Computed values

DFT-r2SCAN predicts that FNSr2 [I41/amd, no. 141] has a N 2p PDOS per atom integrated over occupied states of 4.9, a band center ε_2p − E_VBM of occupied N states of -0.81 eV, a F 2p PDOS per atom integrated over occupied states of 5.8 and a band center ε_2p − E_VBM of occupied F states of -6.67 eV.
DFT-r2SCAN gives the iridium silicide IrSi64 [R-3m, no. 166] an Ir 5d PDOS per atom integrated over occupied states of 8.4, an occupied Ir 5d band center relative to the Fermi level of -2.91 eV, a Si 3p PDOS per atom integrated over occupied states of 2.8 and an occupied Si 3p band center relative to the Fermi level of -3.90 eV.
DFT-r2SCAN gives Pd14GaAl [P4/mmm] an Al 3p PDOS per atom integrated over occupied states of 1.9 and an occupied Al 3p band center relative to the Fermi level of -3.98 eV.
DFT-r2SCAN gives Ca2La6CoRu [Fm-3m] a La 5d PDOS per atom integrated over occupied states of 2.3, an occupied La 5d band center relative to the Fermi level of -1.45 eV, a La 4f PDOS per atom integrated over occupied states of 0.2, an occupied La 4f band center relative to the Fermi level of -1.43 eV, a Co 3d PDOS per atom integrated over occupied states of 7.9 and an occupied Co 3d band center relative to the Fermi level of -1.96 eV.
DFT-r2SCAN predicts that BaO9Si4 [P-6c2, no. 188] has a Ba 5p PDOS per atom integrated over occupied states of 5.9, a band center ε_5p − E_VBM of occupied Ba states of -10.59 eV, a Si 3p PDOS per atom integrated over occupied states of 0.9, a band center ε_3p − E_VBM of occupied Si states of -5.25 eV, an O 2p PDOS per atom integrated over occupied states of 5.2 and a band center ε_2p − E_VBM of occupied O states of -3.20 eV.
DFT-r2SCAN gives C2PTi4 [Cmcm, no. 63] a Ti 3d PDOS per atom integrated over occupied states of 2.9, an occupied Ti 3d band center relative to the Fermi level of -2.55 eV, a C 2p PDOS per atom integrated over occupied states of 3.4, an occupied C 2p band center relative to the Fermi level of -3.41 eV, a P 3p PDOS per atom integrated over occupied states of 3.9 and an occupied P 3p band center relative to the Fermi level of -4.23 eV.
r2SCAN+rVV10 predicts that the barium calcium manganese selenide BaCa2MnSe4 [Cmcm, no. 63] has a Ba 5p PDOS per atom integrated over occupied states of 6.0, a band center ε_5p − E_VBM of occupied Ba states of -12.65 eV, a Mn 3d PDOS per atom integrated over occupied states of 5.4, a band center ε_3d − E_VBM of occupied Mn states of -2.57 eV, a Se 4p PDOS per atom integrated over occupied states of 5.3 and a band center ε_4p − E_VBM of occupied Se states of -1.82 eV.
r2SCAN+rVV10 gives Sr6Ge2NS [P21/c] a S 3p PDOS per atom integrated over occupied states of 5.4 and an occupied S 3p band center relative to the Fermi level of -3.22 eV.
DFT-r2SCAN predicts that the lanthanum platinum zinc germanide LaPtZnGe2 [P4/nmm, no. 129] has a Zn 3d PDOS per atom integrated over occupied states of 9.9, an occupied Zn 3d band center relative to the Fermi level of -7.71 eV, a Ge 4s PDOS per atom integrated over occupied states of 1.5, an occupied Ge 4s band center relative to the Fermi level of -9.01 eV, a Ge 4p PDOS per atom integrated over occupied states of 3.1 and an occupied Ge 4p band center relative to the Fermi level of -3.42 eV.
DFT-r2SCAN predicts that La2Mg16Pd intermetallic [R3m, no. 160] has a La 5d PDOS per atom integrated over occupied states of 3.0, an occupied La 5d band center relative to the Fermi level of -1.17 eV, a La 4f PDOS per atom integrated over occupied states of 0.1, an occupied La 4f band center relative to the Fermi level of -0.88 eV, a Pd 4d PDOS per atom integrated over occupied states of 9.6 and an occupied Pd 4d band center relative to the Fermi level of -2.61 eV.
DFT-r2SCAN gives La4MnSn8 intermetallic [Pmm2, no. 25] a Sn 5s PDOS per atom integrated over occupied states of 1.4, an occupied Sn 5s band center relative to the Fermi level of -7.05 eV, a Sn 5p PDOS per atom integrated over occupied states of 2.7 and an occupied Sn 5p band center relative to the Fermi level of -2.12 eV.
DFT-r2SCAN gives the silver nickel chromium selenide Ag2NiCr3Se8 [R-3m, no. 166] a Se 4p PDOS per atom integrated over occupied states of 4.6 and an occupied Se 4p band center relative to the Fermi level of -3.04 eV.
DFT-r2SCAN gives CaAuZnGe2 [I-4m2] a Ge 4p PDOS per atom integrated over occupied states of 3.6 and an occupied Ge 4p band center relative to the Fermi level of -3.53 eV.
DFT-r2SCAN predicts that AgInCr2O8·2H2O [P-1, no. 2] has a Cr 3d PDOS per atom integrated over occupied states of 3.9, a band center ε_3d − E_VBM of occupied Cr states of -4.70 eV, an O 2p PDOS per atom integrated over occupied states of 4.8, a band center ε_2p − E_VBM of occupied O states of -3.49 eV, a H 1s PDOS per atom integrated over occupied states of 0.3 and a band center ε_1s − E_VBM of occupied H states of -8.35 eV.
r2SCAN+rVV10 predicts that BaP2Si [C2/c, no. 15] has a Ba 5p PDOS per atom integrated over occupied states of 6.0, a band center ε_5p − E_VBM of occupied Ba states of -13.04 eV, a Si 3p PDOS per atom integrated over occupied states of 2.5, a P 3p PDOS per atom integrated over occupied states of 4.2 and a band center ε_3p − E_VBM of occupied P states of -2.11 eV.
DFT-r2SCAN predicts that CmNi2Pt3 [P6/mmm, no. 191] has a Pt 5d PDOS per atom integrated over occupied states of 8.9 and an occupied Pt 5d band center relative to the Fermi level of -3.78 eV.